Formula & Space group & System & Method & Remark & Calculated energy gap [eV] & lab value \\
\hline
L12 TiAl3 & Pm-3m & -0.5% uniaxial strain along [110] & HSE12s & - & 0.00 & unstrained TiAl3 (phase not stated): band gap = 0 eV (metallic, no gap) \\
tetragonal Ni$_{2}$PdIn & P4/mmm & - & HSE12s & - & 0.00 & - \\
tetragonal Ba$_{4}$PbO$_{5}$ & I4 & - & HISS+SOC & - & 3.77 & - \\
hexagonal Y$_{5}$Mg & P$\bar{6}$m2 & - & HSEsol+SOC & - & 0.00 & - \\
Rh4TiAl5 & P4/mmm & - & r²SCAN & - & 0.00 & - \\
cubic ordered MgTe$_{0.75}$Se$_{0.25}$ & P$\bar{4}$3m & - & HSE06 & - & 2.97 & - \\
monoclinic CuAu$_{3}$F$_{8}$ & C2/m & - & r2SCAN+D3(BJ) & doubtful: two programs disagree under rVV10 & 0.82 & - \\
ScCu4Ga & Cmmm & - & LDA & - & 0.00 & - \\
hexagonal Li$_{3}$P & - & - & PBEsol & - & 0.61 & - \\
tetragonal YAlO$_{2}$S & P4mm & - & LDA & - & 3.17 & - \\
Hf2Zr3In & P4/mmm & - & HSE12s+SOC & - & 0.00 & - \\
CaYIr2Ga & Imm2 & +1.5% shear strain between [001] and [100] & HISS & - & 0.00 & - \\
monoclinic Ti$_{2}$HgCl$_{4}$ & C2/m & pressure: 0.5 GPa & HISS+SOC & - & 0.50 & - \\
trigonal ordered ZnS$_{0.5}$Te$_{0.5}$ & P3m1 & - & HSE06 & - & 1.31 & ZnS0.5Te0.5 (alloy): band gap = 2.36 eV \\
rhombohedral ScInSb$_{2}$S$_{6}$ & R3m & (0001)-plane biaxial strain: +3% & optB88-vdW & - & 0.63 & - \\
AgMgCuS2 & Pccm & at 1.5 GPa & DD-RSH-CAM & - & 3.28 & - \\